First-principles data

According to PBEsol ΔSCF on r2SCAN+rVV10 geometries, an S atom (in F3S; bonded to 3 F, and to Ir of the surface) of reacted SF6 (split into F3S (on Ir) and 3 × F (on Ir)) on clean Ir(111) (0.98 nm⁻² coverage) (remark: its lab check passed, but had no case like this; other products may be lower) has a core-level S 2p3/2 binding energy (from the Fermi level, calibrated to one measured line) of 167.83 eV.
According to PBEsol ΔSCF on r2SCAN+rVV10 geometries, an S atom (bonded to H and C, and to 2 Ru of the surface) of intact adsorbed HexSH on clean Ru(0001) (0.99 nm⁻² coverage) (remark: its lab check passed, but had no case like this; at best metastable, as a reacted form is lower) has a core-level S 2p3/2 binding energy (from the Fermi level, calibrated to one measured line) of 163.96 eV.